Crystal & Symmetry & Functional & Theoretical lowest direct bandgap [eV] & Quasiparticle renormalization factor Z at the VBM & Quasi-particle pole strength at the conduction band bottom & Bandgap calculated with spin–orbit coupling (SOC) [eV] & Theoretical SOC-corrected minimum direct gap [eV] \\
\hline
Ba3YIrO6 & R-3c & GW (G0W0 from r²SCAN) & 3.62 & 0.76 & 0.82 & 3.40 & 3.45 \\